When ZnCa4O5 (C2/m) is calculated with HSE06, the computed smallest direct gap is 5.05 eV.
When InZn3CuS5 (C222_1) is calculated with r2SCAN, the computed smallest direct gap is 1.14 eV.